[PBEsol] orthorhombic HfRhSi (Pnma, #62): atomic volume = 15.4 Å³ per atom
[r²SCAN0] Sr4Ca11ZnO16 (I4/mmm): net spin moment = 0.00 μB per atom
[r²SCAN+rVV10] AlSe (P63/mmc): incompressibility = 31 GPa
[r²SCAN] chalcopyrite BeSnAs2, (213) slab (remark: may be polar): surface formation energy = 0.96 J/m2
[r²SCAN] tetragonal Sc2FeIr5B2 (P4/mbm, #127): net spin moment = 0.46 μB per atom
[r²SCAN, without spin-orbit coupling, over all directions] trechmannite (AgAsS2): conduction-band effective mass = 1.64 m_e
[HSE06] tetragonal ZrGe2O6 (P4_2/mnm, #136): computed E_g (direct) = 4.45 eV
[HSE06] Mg5ZnO6 (C2/m): net spin moment = 0.00 μB per atom
[the RPA on the rivals' mixture (on r²SCAN's orbitals)] K3Ta(O2)4 (I-42m): RPA energy with respect to decomposition products = 65 meV atom⁻¹
[r²SCANh] orthorhombic Ca3Mo2O7 (Cmc2_1, #36): computed E_g (direct) = 1.40 eV, calculated density = 4.68 g/cm^3
[r²SCAN] orthorhombic Ni7Ge4 (Imm2, #44), (021) slab, NSP calculation: surface formation energy = 1.60 J/m2
[r²SCAN+U, without spin-orbit coupling, over all directions] NiSiO3 (C2/c) (remark: or more): conduction-band effective mass = 50.00 m_e